Simulation summary

Formula & Space group & System & Functional & Remark & Result \\
\hline
InFI$_2$···HI precursor complex on the gas-phase protolysis pathway to InI$_3$ + HF & - & spin-zero state & ωB97M-V//ωB97X-D3(BJ) & not checked against measurements & H$_{rel}$ (298 K, separated reactants as zero) -32.7 kJ/mol \\
decomposition of adsorbed Al(CH$_3$)Cl to adsorbed AlCl and adsorbed CH$_3$ on the Co(0001) surface & - & - & r2SCAN+rVV10//rev-vdW-DF2 & the same calculation in rev-vdW-DF2 missed its lab check & E$_a$ from the adsorbed reactant 0.34 eV \\
pristine Si(001)(2×1) & - & band of the rock of SnH3 bonded to Ge (2 modes per cell) at the reacting site after the step SnH4(g) → SnH3* + H* (at neighbouring atoms of two dimers in one row (bare Ge and bare Ge)), 2.4 nm² supercell & PBEsol & not checked against measurements; the product may have lower forms; rough, from few k-points & IR intensity per cell summed over both in-plane directions 9.2 km/mol \\
the reaction WO2Cl2* → WO2Cl* + Cl* on Si-terminated tetragonal WSi2(112) precovered with 4.0 N(CH3)2 per nm² & - & 1.24 nm² cell & rev-vdW-DF2 & this method missed its lab check on clean surfaces' barriers; the saddle has no imaginary mode on a rigid slab; the surface itself rearranges; the layer rearranges into a higher form than its reference, and a lower one may exist; any barrier to entering the layer is left out & transition-state energy referenced to the vapour-phase reactant -0.69 eV \\
decomposition of surface-bound Si$_2$H$_6$ to surface-bound SiH$_3$SiH$_2$ and H on Rh(211) with 5.6 coadsorbed Cl atoms per nm² & - & 1.07 nm² surface supercell & r2SCAN+rVV10//rev-vdW-DF2 & not checked against measurements; an adsorbed state may be short-lived; only a state on top of the layer, and a chemisorbed one may have been missed; it may split as it lands; a bond is so stretched that an adsorbate may be little more than its pieces; the slab's lower magnetic state isn't used & reaction energy relative to isolated adsorbed species, without coadsorbate interactions -2.53 eV \\
quartz (SiO$_2$) & P3$_2$21 & complex formed by a copper interstitial defect and a tin-for-silicon substitution ($\mathrm{Cu_{i}}$–$\mathrm{Sn_{Si}}$), ground-state structure at each charge state q & HSE06 & not checked against measurements & E(2+/1+) - E$_{VBM}$ 1.61 eV; linear pressure coefficient of ε(+2/+1) − E$_{VBM}$ 81 meV/GPa; d[E$_C$ − ε(+2/+1)]/dP 24 meV/GPa \\
Hf(NH$_2$)Br$_2$* → Hf(HBr)(NH)Br* on Hf/N-terminated HfN(100) & - & - & harmonic transition-state theory on rev-vdW-DF2 & this method missed its lab check on barriers; the path's real top is probably higher; probably too high; only an estimate, as no saddle converged & log10 of the forward rate constant in s⁻¹ at 200 °C -8.4; log10 of the forward rate constant in s⁻¹ at 300 °C -4.3; log10 of the forward rate constant in s⁻¹ at 400 °C -1.5; log10 of the reverse rate constant in s⁻¹ at 300 °C 13.1 \\
Si$_{0.75}$Ge$_{0.25}$(001)/SiO$_2$ interface with Si$_{0.75}$Ge$_{0.25}$ pseudomorphically strained to Si & - & Si dangling bond (backed by two Si and one Ge, a model of the Pb1 centre) near the interface, 1.0 Å into the Si0.75Ge0.25 from interface 1, total charge -1, reaction: Si-H → bare Si + H in a nearby bond & HSE06 & one path at one site in one model; the products have a lower arrangement; this method missed its lab check & energy of the final state relative to the neutral passivated site alone and an electron at the conduction edge of Si0.75Ge0.25 2.55 eV \\
O vacancy with added S near the amorphous HfO$_2$/amorphous InGaZnO$_4$ interface & - & 0.8 Å into the a-InGaZnO$_4$ from interface 1 & HISS & one site in one model; a nearby site is lower; a lower state of another sort isn't counted; includes a wider rearrangement of the stack; a lower structure may be missing; the passivant doesn't stay bonded at the defect; an unsure charge correction; not checked against measurements & passivation energy ΔE$_{pass}$ relative to solid orthorhombic S$_8$ (negative = exothermic), E$_F$ at midgap of amorphous InGaZnO$_4$ -3.02 eV; passivation energy, H$_2$S in and H$_2$ out, exothermic < 0, Fermi level at amorphous InGaZnO$_4$ mid-gap -2.52 eV \\
baddeleyite-type HfO$_2$ & - & complex formed by an oxygen-site vacancy and a strontium-for-hafnium substitution ($\mathrm{V_{O}}$–$\mathrm{Sr_{Hf}}$), charge -1, spin 1/2, on the O site with 3 Hf at a mean 2.08 Å, about C1 symmetry, nucleus: O with 4 Hf at 2.17 to 2.28 Å, 2.18 Å from the atom with the most spin & PBEsol on HSE06 geometries & - & isotropic hyperfine parameter a for ¹⁷O -19.9 MHz; ¹⁷O anisotropic hfi parameter (A∥ − a)/2 -5.15 MHz; ¹⁷O quadrupolar coupling constant C$_Q$ 0.66 MHz; net unpaired spin inside the atomic Voronoi polyhedron 0.084 electrons \\
wurtzite AlN & P63mc & Fe on Al's site, net spin 5 μB at charge 0 and 4 μB at charge -1 & DD-r2SCAN & such barriers missed their lab check, and real ones can be far lower & classical electron trapping barrier from configuration-coordinate potential energy curves, defect charge 0 before capture 1.55 eV; Marcus barrier for electron capture in charge state 0 1.33 eV \\
Zn-doped cubic BN (F-43m) with 6.25% of the B sites substituted (5.3×10²¹ cm⁻³) & - & periodic neutral impurities, r2SCAN lattice of the undoped host, spin-orbit coupling neglected & HSE06 on r2SCAN geometries & not checked against measurements & calculated undoped host band gap 5.787 eV \\
2H-MoTe2 (P63/mmc) with Br on 6.25% of the Te sites (1.6×10²¹ cm⁻³) & - & bulk layered crystal, periodic array of neutral dopants, at the undoped r2SCAN+rVV10 lattice, site symmetry m & r2SCAN+rVV10 & not checked against measurements; another form is close in energy, and other methods may prefer it & interatomic distance from Br averaged over its first nearest neighbors (1NN) 2.654 angstrom; shortest Br nearest-neighbor distance 2.625 angstrom; longest first-neighbour distance around the bromine atom 2.668 angstrom; Br off-center displacement 0.15 angstrom; total spin moment per impurity 1 μ_B; mean bond distance between the atom to be replaced and its first neighbours in the perfect host crystal 2.722 angstrom \\
amorphous indium zinc oxide with an atomic In:Zn ratio of 1:2 & - & Zn atom (bonded to 4 O at 1.92 to 2.00 Å) (the higher in coupling of 2 such), pristine structure from quench run 3 & r2SCAN & such values missed their lab check; a learned potential made the glass & ⁶⁷Zn NMR quadrupolar coupling parameter C_Q 13.2 MHz; quadrupole asymmetry parameter η 0.84 \\
the reaction Al(C2H5)Cl2* → Al(C2H5)Cl* + Cl* on Al-terminated D023-ZrAl3(110) & - & - & harmonic transition-state theory on rev-vdW-DF2 & this method missed its lab check on barriers & log10 of the forward rate constant in s⁻¹ at 200 °C 11.6; log10 of the forward rate constant in s⁻¹ at 300 °C 11.8; log10 of the forward rate constant in s⁻¹ at 400 °C 12.0; log10 of the backward rate constant in site⁻¹ s⁻¹ at 300 °C and unit coverages 11.4; log10 of the reaction probability per gas-surface collision at 300 °C 0.0 \\
Zr at the Rh(111)/β-Si$_3$N$_4$(0001) coincidence interface & - & areal solute density 1/1.56 nm⁻², commensurate 25:3 surface cells, θ = 30°, ε(Si$_3$N$_4$) = 2%, 2% & r2SCAN & not checked against measurements; an idealized interface, with no sites tried inside the Si3N4; the host has moments that may be an artifact; the fracture surfaces are metastable & ΔE$_{seg}$ (free surface) for a solute moving from a bulk Rh substitutional site onto the Rh fracture surface, negative if bound -0.49 eV \\
amorphous Ga-Zn oxide (Ga:Zn = 1:1) & - & Ga atom (bonded to 5 O; 2.70 Å from the defect) at interstitial H (charge +1; as a hydroxyl; nearest metals Zn at 2.4 Å, Zn at 2.4 Å, Zn at 2.4 Å, Zn at 2.7 Å and Ga at 2.7 Å) & HSE06 on r2SCAN geometries & such values missed their lab check; a learned potential made the glass & gallium-71 quadrupolar coupling C_Q -20.3 MHz \\
the aqueous cleavage of the Si-O bond of SiF3-OSi(OH)3 (a cluster model of SiO2) by HF2⁻ & - & 6 further explicit waters, etchant at 1 mol/L, associative path & ωB97M-V/SMD//B3LYP-D4 & this method missed its lab check & electronic part (gas phase) of the Gibbs activation barrier at 25 °C 80.6 kJ/mol; contribution of implicit solvation to the free energy of activation at 25 °C -39.5 kJ/mol; ZPE correction to the activation free energy at 25 °C -9.2 kJ/mol; thermal enthalpy contribution to the Gibbs free energy of activation at 25 °C 2.3 kJ/mol; entropic component of the activation free energy (−TΔS, 25 °C) -5.7 kJ/mol \\
amorphous indium gallium oxide with an atomic In:Ga ratio of 1:1 & - & In atom (with a share of the trapped electrons; neighbours O at 2.12, 2.14, 2.20 and 2.25 Å; H at 1.80 Å; nearest metal In at 3.10 Å; 1.8 Å from the defect) at an O vacancy with one H 2.6 Å away (charge -1; as H on metal; the missing O was bonded to 2 In and 1 Ga; the metals nearest to the vacant site are Ga at 1.6 Å, In at 1.9 Å, In at 2.0 Å, Ga at 3.6 Å and In at 3.7 Å) & r2SCAN & a learned potential made the glass; metals trap two of the electrons, and in HSE06 such forms are almost never as stable as charge +1 & increase in s-electron count within the atomic sphere relative to the same atom without the defect 0.06 \\
(111) face of bare iridium & - & ordered monolayer of the phosphonic acid C12H24F3O3P (R-PO(OH)2 → RPO3H* + ½ H2, R = 12,12,12-trifluorododecyl) & BEEF-vdW on rev-vdW-DF2 geometries & this kind of calculation missed its lab check & grafting density giving the lowest per-molecule energy (of 3.14, 3.93 and 4.49) 3.14 molecules/nm² \\
clean (110) surface of tungsten & - & C atom (bonded to 2 H and 2 C; C-C 1.51 to 1.52 Å) of intact adsorbed BuNH2, adsorbed at a surface density of 0.88 × 10¹⁴ per cm² & r2SCAN+rVV10 & - & length of the shortest carbon–hydrogen bond 1.10 angstrom; max. C-H bond distance 1.11 angstrom; height z (z = 0 at the top heavy atom of the adsorbate-free surface) 3.3 angstrom \\
ZrHfO$_4$ & Pc & complex formed by a strontium-for-hafnium substitution and a carbon-for-oxygen substitution ($\mathrm{Sr_{Hf}}$–$\mathrm{C_{O}}$), ordered alloy, ground-state structure in each charge state & DD-r2SCAN & not checked against measurements & lowest eigenvalue of the elastic dipole tensor in charge state 0 (positive for lattice expansion) 16.5 eV; second-largest principal component of the elastic dipole tensor for charge state 0 (positive if the defect expands the lattice) 24.5 eV; P$_1$ in the 0 charge state (elastic dipole principal values ordered P$_1$ ≥ P$_2$ ≥ P$_3$, positive for dilatation of the crystal) 37.4 eV \\
non-crystalline InGaZnO$_4$ carrying 6.9 OH per nm² of surface & - & Si atom (bonded to 2 H and 2 N, and to O of the surface) of intact adsorbed SiH2(NEt2)2, adsorbed at a surface density of 0.43 × 10¹⁴ per cm² & r2SCAN ΔSCF on r2SCAN+rVV10 geometries & not checked against measurements; one small patch, and a learned potential made the glass; the surface is metastable, as it has a lower form; at best metastable, as a reacted form is lower; a bond of the surface opens & ΔE$_B$(Si 2p3/2) referenced to Si bonded to 2 H and 2 N in gas-phase SiH2(NEt2)2 -0.83 eV; initial-state part of the Si 2p3/2 shift (relative to Si bonded to 2 H and 2 N in gaseous SiH2(NEt2)2) 0.37 eV; final-state (screening) part of the Si 2p3/2 shift (relative to Si bonded to 2 H and 2 N in gaseous SiH2(NEt2)2) -1.20 eV \\
ScN & Fm-3m & cleavage on the (100) plane, cut between atomic planes 2.25 Å apart, with Sc and N outermost on both sides & r2SCAN & - & traction at a rigid opening displacement of 0.15 Å 14.8 GPa; traction at a rigid opening displacement of 0.3 Å 20.8 GPa; traction at a rigid opening displacement of 0.45 Å 22.0 GPa; traction at a rigid opening displacement of 0.6 Å 20.8 GPa; traction at a rigid opening displacement of 0.8 Å 17.6 GPa; traction at a rigid opening displacement of 1.05 Å 13.4 GPa \\